ordered Ga0.8Al0.2N (space group R3m, #160) by r2SCAN+D3(BJ) -> cell volume per atom 11.1 Å3/atom
In5NiTi (space group P4/mmm, #123) by BEEF-vdW -> E_f 0.00 eV/atom
YRu2GeP (space group I4mm) by r2SCAN -> electronic density of states near the Fermi level (within about 0.4 eV) 0.354 states/eV per atom
AlCTa2 (space group R-3m, #166) by r2SCAN -> (ρλ)_ab 8.866 10⁻¹⁶ Ω m², c-axis resistivity–mean free path product 9.754 10⁻¹⁶ Ω m²
AlCu2Pt (space group P2/m, #10) by PET-OMAD-S (machine-learned potential) -> Voigt–Reuss–Hill shear modulus 61.61 GPa, polycrystalline Young's modulus (Hill) 164.5 GPa, Poisson's ratio (Hill) 0.335, speed of sound (longitudinal, polycrystalline) 4.724 km/s, transverse sound velocity vt of the polycrystalline aggregate 2.351 km/s, Debye temperature from elastic wave velocities 334.0 K
C2N2 (space group Pbca), at 2 GPa by rVV10 -> lowest optical-branch frequency at the BZ center (negative for an imaginary mode) 61.93 1/cm
P5Sb (space group Cm, #8) by rev-vdW-DF2 -> E_f 0.07 eV/atom
Cl6Cs2KY (space group Fm-3m, #225), cell parameters taken from Cs2KScCl6 by RS-DDH -> calculated bandgap energy 8.48 eV
gallium orthotantalate (space group F-43m, #216) by PBEsol -> lowest optical-branch frequency at the BZ center (negative for an imaginary mode) 27.89 1/cm, average high-frequency dielectric constant 2.348, zero-frequency electronic refractive index (directional average) 1.532, birefringence Δn (ne − no) 0.000
BiInNi (space group F-43m, #216) by r2SCAN -> bulk modulus K 82 GPa
Cs2FeGeTe4 (space group I-42m, #121) by r2SCAN+rVV10 -> magnetic moment 0.50 μ_B/atom
CuGa2Ta (space group P4/mmm, #123) by r2SCAN+D3(BJ)-ATM -> electronic density of states near the Fermi level (within about 0.2 eV) 0.197 states/eV per atom, Fermi-surface average of vF 8.391 10⁵ m/s